First-principles data

With r2SCAN meta-GGA, we obtain for a Si atom occupying a Hf lattice site adjacent to a Sc atom occupying a Hf lattice site in HZO (Pc, No. 7) (polar orthorhombic phase, Hf and Zr in alternate (001) planes, charge -1, C1 symmetry, atom: the defect's Si, with 4 O as neighbours) (remark: the structure may be metastable in r2SCAN) an Einstein wavenumber ν̃_E in the stiffest direction with the remaining atoms held fixed of 629 1/cm, a middle principal Einstein frequency of the atom with the rest of the lattice held fixed of 595 1/cm and an Einstein-oscillator wavenumber ν̃_E for one atom vibrating along its axis of smallest force constant in an otherwise rigid lattice of 503 1/cm.

With HSE06 at r2SCAN's lattice, we obtain for Al on Si's site next to interstitial K in alpha-quartz SiO2 (P3221) (charge 0, C1 symmetry, atom: the defect's Al, with 4 O as neighbours) an Einstein wavenumber ν̃_E in the stiffest direction with the remaining atoms held fixed of 649 1/cm.

With r2SCAN meta-GGA, we obtain for F on O's site next to a vacancy of Si in Si2N2O (Cmc21) (charge -2, C1 symmetry, atom: the defect's F, with 1 Si as neighbours) an Einstein wavenumber ν̃_E in the stiffest direction with the remaining atoms held fixed of 721 1/cm, a middle principal Einstein frequency of the atom with the rest of the lattice held fixed of 231 1/cm and an Einstein-oscillator wavenumber ν̃_E for one atom vibrating along its axis of smallest force constant in an otherwise rigid lattice of 197 1/cm.

Calculations on N on O's site next to a vacancy of Al in rhombohedral LaAlO3 (R-3c) (charge +1, C1 symmetry, atom: the defect's N, with 2 O and 3 La as neighbours) with r2SCAN meta-GGA yield an Einstein wavenumber ν̃_E in the stiffest direction with the remaining atoms held fixed of 869 1/cm, a middle principal Einstein frequency of the atom with the rest of the lattice held fixed of 691 1/cm and an Einstein-oscillator wavenumber ν̃_E for one atom vibrating along its axis of smallest force constant in an otherwise rigid lattice of 362 1/cm.